hexagonal ruthenium (P6$_{3}$/mmc), cleavage fracture on a (0001) plane decorated with W_Ru substitutional defects, 3.95 W atoms/nm² (1 per 4 primitive surface cells), charge-neutral supercell, cleaved between atomic layers 2.13 Å apart, W on the relaxed cleavage surface by DFT-r2SCAN → net Bader charge of tungsten 0.75 e, minimum W-Ru distance 2.575 Å, W height above the topmost host atom -0.03 Å